Compound & Symmetry & System & Method & Remark & Result \\
\hline
ZrSrGe2O7 & No. 5 & free carriers (electrons) & r²SCAN + SOC & - & thermoelectric power at 300 K and a carrier density of 1e+18 cm⁻³ -403 μV K⁻¹; thermoelectric power at 300 K and a carrier density of 1e+19 cm⁻³ -213 μV K⁻¹; thermoelectric power at 300 K and a carrier density of 1e+20 cm⁻³ -69 μV K⁻¹ \\
HgAg2GeTe2Se2 & No. 5 & holes in the valence band & r²SCAN + SOC & The undoped crystal's own electrons and holes change the coefficient by 10 μV/K or more up to 10¹⁸ per cm³ at 300 K, up to 10¹⁹ at 600 K and up to 10²⁰ at 900 K, and the second set's often at heavier doping and lower temperature too. Those values, of which some even have their sign reversed, hang on the gap, and on giving electrons and holes the same relaxation time. r2SCAN usually makes a gap too narrow. HSE06 gives these bands a gap of 0.46 eV & thermoelectric power at 300 K and a carrier density of 1e+18 cm⁻³ 312 μV K⁻¹; thermoelectric power at 300 K and a carrier density of 1e+19 cm⁻³ 222 μV K⁻¹; thermoelectric power at 300 K and a carrier density of 1e+20 cm⁻³ 117 μV K⁻¹; thermoelectric power at 300 K and a carrier density of 1e+21 cm⁻³ 61 μV K⁻¹ \\
Li2NbO3 & C2/m & holes & r²SCAN + SOC & The undoped crystal's own electrons and holes change the coefficient by 10 μV/K or more up to 10¹⁸ per cm³ at 600 K and up to 10¹⁹ at 900 K, and the second set's often at heavier doping and lower temperature too. Those values hang on the gap, and on giving electrons and holes the same relaxation time. r2SCAN usually makes a gap too narrow. HSE06 gives these bands a gap of 1.64 eV & thermoelectric power at 300 K and a carrier density of 1e+18 cm⁻³ 627 μV K⁻¹; thermoelectric power at 300 K and a carrier density of 1e+19 cm⁻³ 430 μV K⁻¹; thermoelectric power at 300 K and a carrier density of 1e+20 cm⁻³ 238 μV K⁻¹; thermoelectric power at 300 K and a carrier density of 1e+21 cm⁻³ 93 μV K⁻¹ \\
GeRuSe & No. 31 & free carriers (electrons) & r²SCAN + SOC & The undoped crystal's own electrons and holes change the coefficient by 10 μV/K or more up to 10¹⁸ per cm³ at 600 K and up to 10¹⁹ at 900 K, and the second set's often at heavier doping and lower temperature too. Those values hang on the gap, and on giving electrons and holes the same relaxation time. r2SCAN usually makes a gap too narrow. HSE06 gives these bands a gap of 1.10 eV & thermoelectric power at 300 K and a carrier density of 1e+18 cm⁻³ -529 μV K⁻¹; thermoelectric power at 300 K and a carrier density of 1e+19 cm⁻³ -334 μV K⁻¹; thermoelectric power at 300 K and a carrier density of 1e+20 cm⁻³ -164 μV K⁻¹; thermoelectric power at 300 K and a carrier density of 1e+21 cm⁻³ -51 μV K⁻¹ \\
SnCs2Se3 & No. 12 & holes in the valence band & r²SCAN + SOC & - & thermoelectric power at 300 K and a carrier density of 1e+18 cm⁻³ 684 μV K⁻¹; thermoelectric power at 300 K and a carrier density of 1e+19 cm⁻³ 486 μV K⁻¹; thermoelectric power at 300 K and a carrier density of 1e+20 cm⁻³ 289 μV K⁻¹; thermoelectric power at 300 K and a carrier density of 1e+21 cm⁻³ 100 μV K⁻¹ \\
Cd2Ge2AsP3 & C2 & holes & r²SCAN + SOC & The undoped crystal's own electrons and holes change the coefficient by 10 μV/K or more up to 10¹⁸ per cm³ at 900 K, and the second set's often at heavier doping and lower temperature too. Those values hang on the gap, and on giving electrons and holes the same relaxation time. r2SCAN usually makes a gap too narrow. HSE06 gives these bands a gap of 1.34 eV & thermoelectric power at 300 K and a carrier density of 1e+18 cm⁻³ 366 μV K⁻¹; thermoelectric power at 300 K and a carrier density of 1e+19 cm⁻³ 200 μV K⁻¹; thermoelectric power at 300 K and a carrier density of 1e+20 cm⁻³ 107 μV K⁻¹; thermoelectric power at 300 K and a carrier density of 1e+21 cm⁻³ 49 μV K⁻¹ \\
beta-Y2Si2O7 & C2/m & electrons & HSE06 + SOC & - & thermoelectric power at 300 K and a carrier density of 1e+18 cm⁻³ -413 μV K⁻¹; thermoelectric power at 300 K and a carrier density of 1e+19 cm⁻³ -221 μV K⁻¹; thermoelectric power at 300 K and a carrier density of 1e+20 cm⁻³ -73 μV K⁻¹ \\
NbScSi2O8 & No. 119 & free carriers (electrons) & r²SCAN + SOC & - & thermoelectric power at 300 K and a carrier density of 1e+18 cm⁻³ -706 μV K⁻¹; thermoelectric power at 300 K and a carrier density of 1e+19 cm⁻³ -508 μV K⁻¹; thermoelectric power at 300 K and a carrier density of 1e+20 cm⁻³ -312 μV K⁻¹; thermoelectric power at 300 K and a carrier density of 1e+21 cm⁻³ -135 μV K⁻¹ \\
Ti2Ca2BaH14 & No. 139 & holes in the valence band & r²SCAN + SOC & - & thermoelectric power at 300 K and a carrier density of 1e+18 cm⁻³ 605 μV K⁻¹; thermoelectric power at 300 K and a carrier density of 1e+19 cm⁻³ 407 μV K⁻¹; thermoelectric power at 300 K and a carrier density of 1e+20 cm⁻³ 209 μV K⁻¹; thermoelectric power at 300 K and a carrier density of 1e+21 cm⁻³ 42 μV K⁻¹ \\
α-quartz BeF2 & No. 152 & holes in the valence band & r²SCAN + SOC & The holes are so heavy that they may hop rather than move in bands, which the calculation assumes & thermoelectric power at 300 K and a carrier density of 1e+18 cm⁻³ 855 μV K⁻¹; thermoelectric power at 300 K and a carrier density of 1e+19 cm⁻³ 657 μV K⁻¹; thermoelectric power at 300 K and a carrier density of 1e+20 cm⁻³ 459 μV K⁻¹; thermoelectric power at 300 K and a carrier density of 1e+21 cm⁻³ 260 μV K⁻¹ \\
In3CuP2Te2 & No. 115 & free carriers (electrons) & r²SCAN + SOC & The undoped crystal's own electrons and holes change the coefficient by 10 μV/K or more up to 10¹⁸ per cm³ at 600 K and up to 10¹⁹ at 900 K, and the second set's often at heavier doping and lower temperature too. Those values hang on the gap, and on giving electrons and holes the same relaxation time. r2SCAN usually makes a gap too narrow. HSE06 gives these bands a gap of 0.66 eV & thermoelectric power at 300 K and a carrier density of 1e+18 cm⁻³ -139 μV K⁻¹; thermoelectric power at 300 K and a carrier density of 1e+19 cm⁻³ -50 μV K⁻¹; thermoelectric power at 300 K and a carrier density of 1e+20 cm⁻³ -47 μV K⁻¹ \\
TlC3H2S & No. 2 & free carriers (electrons) & r²SCAN + SOC & - & thermoelectric power at 300 K and a carrier density of 1e+18 cm⁻³ -466 μV K⁻¹; thermoelectric power at 300 K and a carrier density of 1e+19 cm⁻³ -276 μV K⁻¹; thermoelectric power at 300 K and a carrier density of 1e+20 cm⁻³ -138 μV K⁻¹; thermoelectric power at 300 K and a carrier density of 1e+21 cm⁻³ -56 μV K⁻¹ \\
beta-BaP2O6 & - & holes in the valence band & HSE06 + SOC & The holes are so heavy that they may hop rather than move in bands, which the calculation assumes & thermoelectric power at 300 K and a carrier density of 1e+18 cm⁻³ 739 μV K⁻¹; thermoelectric power at 300 K and a carrier density of 1e+19 cm⁻³ 541 μV K⁻¹; thermoelectric power at 300 K and a carrier density of 1e+20 cm⁻³ 344 μV K⁻¹; thermoelectric power at 300 K and a carrier density of 1e+21 cm⁻³ 159 μV K⁻¹ \\
PNF2 & No. 36 & free carriers (electrons) & HSE06 + SOC & - & thermoelectric power at 300 K and a carrier density of 1e+18 cm⁻³ -421 μV K⁻¹; thermoelectric power at 300 K and a carrier density of 1e+19 cm⁻³ -230 μV K⁻¹; thermoelectric power at 300 K and a carrier density of 1e+20 cm⁻³ -87 μV K⁻¹; thermoelectric power at 300 K and a carrier density of 1e+21 cm⁻³ -85 μV K⁻¹ \\
CuLaSrTe2S & No. 63 & holes in the valence band & HSE06 + SOC & - & thermoelectric power at 300 K and a carrier density of 1e+18 cm⁻³ 403 μV K⁻¹; thermoelectric power at 300 K and a carrier density of 1e+19 cm⁻³ 214 μV K⁻¹; thermoelectric power at 300 K and a carrier density of 1e+20 cm⁻³ 95 μV K⁻¹; thermoelectric power at 300 K and a carrier density of 1e+21 cm⁻³ 33 μV K⁻¹ \\
Mo2ZrO8 & No. 12 & holes in the valence band & HSE06 + SOC & - & thermoelectric power at 300 K and a carrier density of 1e+18 cm⁻³ 669 μV K⁻¹; thermoelectric power at 300 K and a carrier density of 1e+19 cm⁻³ 471 μV K⁻¹; thermoelectric power at 300 K and a carrier density of 1e+20 cm⁻³ 278 μV K⁻¹; thermoelectric power at 300 K and a carrier density of 1e+21 cm⁻³ 115 μV K⁻¹ \\
Bi2BaF8 & No. 12 & holes in the valence band & HSE06 + SOC & - & thermoelectric power at 300 K and a carrier density of 1e+18 cm⁻³ 614 μV K⁻¹; thermoelectric power at 300 K and a carrier density of 1e+19 cm⁻³ 417 μV K⁻¹; thermoelectric power at 300 K and a carrier density of 1e+20 cm⁻³ 226 μV K⁻¹; thermoelectric power at 300 K and a carrier density of 1e+21 cm⁻³ 69 μV K⁻¹ \\
Bi3AsS6 & P21/m & holes & r²SCAN + SOC & The undoped crystal's own electrons and holes change the coefficient by 10 μV/K or more up to 10¹⁸ per cm³ at 600 K and up to 10²⁰ at 900 K, and the second set's often at heavier doping and lower temperature too. Those values, of which some even have their sign reversed, hang on the gap, and on giving electrons and holes the same relaxation time. r2SCAN usually makes a gap too narrow. HSE06 gives these bands a gap of 0.95 eV & thermoelectric power at 300 K and a carrier density of 1e+18 cm⁻³ 631 μV K⁻¹; thermoelectric power at 300 K and a carrier density of 1e+19 cm⁻³ 433 μV K⁻¹; thermoelectric power at 300 K and a carrier density of 1e+20 cm⁻³ 236 μV K⁻¹; thermoelectric power at 300 K and a carrier density of 1e+21 cm⁻³ 55 μV K⁻¹ \\
CuCd2GaSe4 & I-42m & electrons & r²SCAN + SOC & The undoped crystal's own electrons and holes change the coefficient by 10 μV/K or more up to 10¹⁸ per cm³ at 900 K, and the second set's often at heavier doping and lower temperature too. Those values hang on the gap, and on giving electrons and holes the same relaxation time. r2SCAN usually makes a gap too narrow. HSE06 gives these bands a gap of 1.29 eV & thermoelectric power at 300 K and a carrier density of 1e+18 cm⁻³ -185 μV K⁻¹; thermoelectric power at 300 K and a carrier density of 1e+19 cm⁻³ -61 μV K⁻¹ \\
Al2BaSi2O8 & No. 147 & free carriers (electrons) & HSE06 + SOC & - & thermoelectric power at 300 K and a carrier density of 1e+18 cm⁻³ -401 μV K⁻¹; thermoelectric power at 300 K and a carrier density of 1e+19 cm⁻³ -210 μV K⁻¹; thermoelectric power at 300 K and a carrier density of 1e+20 cm⁻³ -67 μV K⁻¹ \\
PdHg2Tl2Cl8 & No. 12 & free carriers (electrons) & HSE06 + SOC & - & thermoelectric power at 300 K and a carrier density of 1e+18 cm⁻³ -692 μV K⁻¹; thermoelectric power at 300 K and a carrier density of 1e+19 cm⁻³ -494 μV K⁻¹; thermoelectric power at 300 K and a carrier density of 1e+20 cm⁻³ -294 μV K⁻¹; thermoelectric power at 300 K and a carrier density of 1e+21 cm⁻³ -86 μV K⁻¹ \\
Sn2Ag3Ge3P6 & No. 217 & holes in the valence band & HSE06 + SOC & - & thermoelectric power at 300 K and a carrier density of 1e+18 cm⁻³ 624 μV K⁻¹; thermoelectric power at 300 K and a carrier density of 1e+19 cm⁻³ 425 μV K⁻¹; thermoelectric power at 300 K and a carrier density of 1e+20 cm⁻³ 224 μV K⁻¹; thermoelectric power at 300 K and a carrier density of 1e+21 cm⁻³ 30 μV K⁻¹ \\
BiP3O9 & No. 14 & free carriers (electrons) & r²SCAN + SOC & - & thermoelectric power at 300 K and a carrier density of 1e+18 cm⁻³ -681 μV K⁻¹; thermoelectric power at 300 K and a carrier density of 1e+19 cm⁻³ -483 μV K⁻¹; thermoelectric power at 300 K and a carrier density of 1e+20 cm⁻³ -286 μV K⁻¹; thermoelectric power at 300 K and a carrier density of 1e+21 cm⁻³ -104 μV K⁻¹ \\
Al3KCs2F12 & No. 166 & holes in the valence band & r²SCAN + SOC & The holes are so heavy that they may hop rather than move in bands, which the calculation assumes & thermoelectric power at 300 K and a carrier density of 1e+18 cm⁻³ 868 μV K⁻¹; thermoelectric power at 300 K and a carrier density of 1e+19 cm⁻³ 670 μV K⁻¹; thermoelectric power at 300 K and a carrier density of 1e+20 cm⁻³ 472 μV K⁻¹; thermoelectric power at 300 K and a carrier density of 1e+21 cm⁻³ 273 μV K⁻¹ \\